We ran DFT-PBEsol on Zr segregating to the (213̄1) twin boundary of hexagonal close-packed Ru (A = 0.93 nm² per solute) (remark: the same calculation in r2SCAN missed its lab check) and found that its segregation energy at the preferred site with respect to the substitutional position in bulk Ru (negative = exothermic) is -1.34 eV.